Task: estimate the rVV10 result for Mo<sub>3</sub>SeS<sub>3</sub>Te<sub>2</sub> (space group Cm, monoclinic) (remark: doubtful).
Answer: electron effective mass m* 0.68 m0

Task: estimate the r2SCAN+rVV10 result for RbFeO<sub>6</sub>I (space group P312, trigonal) (remark: doubtful).
Answer: electron effective mass m* 6.48 m0

Q: What does DFT-LDA give for RbBrF<sub>2</sub> (space group R-3m, rhombohedral)?
A: The electron effective mass m* is 0.95 m0.

Q: What does DFT-LDA give for Sc<sub>4</sub>SeS<sub>3</sub>Te<sub>2</sub> (space group Cm, monoclinic) (remark: doubtful: the gap is so narrow that the bands may be inverted)?
A: The electron effective mass m* is 0.51 m0.

Task: estimate the GGA-PBEsol result for LiLuS<sub>2</sub> (space group I4<sub>1</sub>/amd, tetragonal).
Answer: electron effective mass m* 0.33 m0

Task: estimate the GGA-PBEsol result for InGa<sub>4</sub>AlAs<sub>2</sub>N<sub>4</sub> (space group P1, triclinic).
Answer: electron effective mass m* 0.12 m0

Task: estimate the GGA-PBEsol result for CsRbBr2F2 (space group Cmcm).
Answer: electron effective mass m* 1.13 m0

Q: What does TPSS give for SnTeS<sub>4</sub> (space group Pmn2<sub>1</sub>, orthorhombic) (remark: doubtful)?
A: The electron effective mass m* is 0.25 m0.

Task: estimate the HSE result for InAlSe<sub>2</sub> (space group Pnma, orthorhombic).
Answer: electron effective mass m* 0.28 m0

Task: estimate the r²SCAN result for Sr3AsP (space group P3m1).
Answer: electron effective mass m* 0.45 m0

Task: estimate the mBJ result for LiSr4Bi3O12 (space group Im-3m).
Answer: electron effective mass m* 0.46 m0

Task: estimate the r²SCAN result for AuTlBr<sub>4</sub> (space group C2/m, monoclinic).
Answer: electron effective mass m* 0.64 m0

Q: What does TASK give for Fr2SnI4 (space group I4/mmm)?
A: The electron effective mass m* is 0.19 m0.

Q: What does r2SCAN+D3(BJ)-ATM give for Ba3In2O4S2 (space group I4/mmm)?
A: The electron effective mass m* is 0.24 m0.

Task: estimate the HSE result for Cu<sub>2</sub>HgSiS<sub>3</sub>Se (space group Cm, monoclinic).
Answer: electron effective mass m* 0.19 m0

Q: What does rVV10 give for Re<sub>2</sub>SeTe<sub>3</sub> (space group P-1, triclinic) (remark: doubtful: two programs disagree under rVV10)?
A: The electron effective mass m* is 1.11 m0.

Q: What does LAK give for Ca<sub>3</sub>PBrCl<sub>2</sub> (space group P4/mmm, tetragonal)?
A: The electron effective mass m* is 0.45 m0.

Task: estimate the GFN1-xTB (tight binding) result for B<sub>3</sub>AlNAs<sub>3</sub> (space group Amm2, orthorhombic).
Answer: electron effective mass m* 0.30 m0

Task: estimate the HSE result for SrMgSe2 (space group R-3m) (remark: doubtful).
Answer: electron effective mass m* 0.19 m0

Task: estimate the GGA-PBEsol result for Sb<sub>2</sub>InS<sub>4</sub>Cl (space group P-1, triclinic).
Answer: electron effective mass m* 0.24 m0

Task: estimate the DFT-LDA result for Ag<sub>2</sub>HgGeS<sub>4</sub> (space group I-4, tetragonal).
Answer: electron effective mass m* 0.06 m0

Task: estimate the r2SCAN+D3(BJ) result for Bi6Se4S2Te3 (space group P-1).
Answer: electron effective mass m* 0.16 m0

Task: estimate the rev-vdW-DF2 result for a two-dimensional structure of In<sub>2</sub>TeSe (space group P-3m1, trigonal) (2-layer slab).
Answer: electron effective mass m* 0.12 m0

Q: What does r²SCAN give for MgPb<sub>3</sub>SnS<sub>5</sub> (space group R3m, rhombohedral)?
A: The electron effective mass m* is 0.28 m0.